formula	symmetry	system	functional	remark	result
(1 1 0) ordered Ta0.5Nb0.5Ga3 surface	Cmme, orthorhombic	thickness t = 4.6 Å	PBE	-	electronic density of states near the Fermi level (within about 0.2 eV) 0.635 states/eV per atom
(1 1 0) tetragonal AgGaS2 surface	-	thickness t = 6.0 Å	PBE+D3(BJ)	-	E_vac − E_VBM 5.83 eV
Sb2STe2	R3m, rhombohedral	atomically thin sheet, 1-layer	PBE+D3(BJ)	-	mean nearest-neighbor separation 2.897 Å; thickness d from the bottommost to the topmost atom 7.159 Å; lattice parameter along the a axis 4.115 Å
(0 1 0) Ge5Si surface	Imm2, orthorhombic	H-terminated 12.1 Å slab	PBE	-	E_vac − E_VBM 4.43 eV
ordered Si0.75Ge0.25O2	C2, monoclinic	neutral antisite germanium on the silicon sublattice (site 2 of 2), 24-atom host supercell	optB86b-vdW	-	calculated largest energy gap near the Fermi level 4.211 eV; calculated energy gap between occupied and unoccupied states 4.211 eV
platinum palladium silicide (PtPdSi2)	Pmn2_1, orthorhombic	(1 0 0) face, thickness t = 3.6 Å	PBEsol	-	E_vac − EF 4.94 eV
SnPbS2	-	(110) film, about 12 Å thick ({100} on the underlying cubic axes)	LDA	-	E_vac − E_VBM 4.42 eV
ordered Mg0.5Zn0.5Te	P-4m2, tetragonal	-	PBE	-	mass per unit volume 4.479 g/cm³; mean nearest-neighbor separation 2.724 Å; mean separation ⟨d⟩ between zinc and its 4 closest neighbors 2.698 Å; mean separation ⟨d⟩ between magnesium and its 4 closest neighbors 2.801 Å
niningerite (MgS)	-	(0 0 1) face, thickness t = 7.8 Å	PBE	-	surface formation energy 0.41 J/m^2
NbSiC2	P3m1, trigonal	tantalum atom occupying a niobium lattice site, sublattice concentration 1/9	SevenNet-l3i5 (machine-learned potential)	-	ΔE_sub -0.25 eV
(0 1 0) ordered Ta0.5Nb0.5P surface	Cm, monoclinic	thickness t = 5.0 Å	PBEsol	-	surface formation energy 3.02 J/m^2
(0 0 1) orthorhombic Ni2Ge surface	-	thickness t = 10.9 Å	LDA	doubtful: it includes the strain energy of another functional's geometry	surface formation energy 2.36 J/m^2